{"formula": "TiN(111), with a full layer of NH in the places of the next N", "case": "N atom (in C6H18N3Zr; bonded to 2 C and Zr; accepting an H bond from N; one of 3 alike) of the adsorbed product of the step N-H* + Zr(NMe2)4 → N-Zr(NMe2)3* + HNMe2, coverage 1.08 per nm²", "xc": "r²SCAN ΔSCF on r²SCAN+rVV10 geometries", "remark": "its lab check passed, but had no case like this; an idealized termination; the product may have lower forms", "initial-state part of BE(N 1s) − BE(substrate N 1s) [eV]": -0.84}